Computed values

triclinic C12H6N4 (P-1, #2) / r2SCAN+rVV10 / nearest neighbours (C–H): 1.08 Å / nearest neighbours (C–N): 1.16 Å / nearest neighbours (C–C): 1.38 Å